Simulation summary

Ni2Si in #62, Si monovacancy by r²SCAN (remark: not checked against measurements) → migration volume (along b) 1.4 Å³, Vineyard attempt frequency (along b) 28 THz, magnitude of the saddle's imaginary frequency (along b) 2.4 THz
CaSi in Cmcm, Si on Ca's site paired with one Ca vacancy by r²SCAN (remark: not checked against measurements; a lower path may exist; uses lower magnetic states in which it wasn't relaxed) → migration volume (along c) -3.4 Å³, Vineyard attempt frequency (along c) 23 THz, magnitude of the saddle's imaginary frequency (along c) 5.6 THz
IrAl in Pm-3m, Al vacancy by r²SCAN (remark: not checked against measurements) → migration volume 7.6 Å³, Vineyard attempt frequency 4.0 THz, magnitude of the saddle's imaginary frequency 6.2 THz
Al2Ti in Cmmm, Al-Ti divacancy, with the a axis shorter than b by r²SCAN (remark: not checked against measurements; a lower path may exist; uses lower magnetic states in which it wasn't relaxed) → migration volume (along c) 2.5 Å³, Vineyard attempt frequency (along c) 16 THz, magnitude of the saddle's imaginary frequency (along c) 2.5 THz